Simulation summary

Calculations on LiMnO2 (space group P2/c) with GGA-PBE (remark: doubtful: the differences between the cells may be largely numerical noise or rounding) yield a hole mass (harmonic mean over directions) of 0.857 m_e.
With GGA-PBEsol, we obtain for Ti3NiSi4 (space group Pm) a density of 4.750 g/cm³, a mean distance to the nearest neighbour of 2.427 Å, a lattice constant a of 4.941 Å, a lattice constant b of 3.867 Å, a lattice constant c of 5.909 Å and a β of the conventional cell of 103.0 °.
With GGA-PBE, we obtain for monoclinic Li₂SO₄ (-2% uniaxial strain along [010]) a longest distance from O to its first shell of neighbours of 1.494 Å and a mean transverse strain of 0.666 %.
Calculations on AgScSe₂ (space group I4₁/amd) with GGA-PBE yield a formation energy of -1.03 eV/atom.
Calculations on ordered NiGe₀.₂₅Si₀.₇₅ (space group R3) with GGA-PBE yield a density of states within about 0.2 eV of the Fermi level of 0.347 states/eV per atom.
Calculations on CdS (space group P63/mmc) with GGA-PBEsol yield a lowest optical phonon at the zone centre (negative if imaginary) of 59.48 cm⁻¹.
Calculations on a freestanding sheet of ZrS₂ (+0.75% uniaxial strain along a shortest lattice vector) with PBE0@PBE yield an electron affinity of 4.47 eV.
With GGA-PBEsol, we obtain for In6As3SbP2 (space group P31m) (-3% uniaxial strain along [0001]) a mean transverse strain of 0.748 %.